Simulation summary

formula & space group & case & theory & atomic volume [Å³/atom] \\
\hline
trigonal Ir$_2$Ni & P$\bar{3}$m1 & (11$\bar{2}$0) in-plane biaxial strain of +0.75% & N12 & 13.2 \\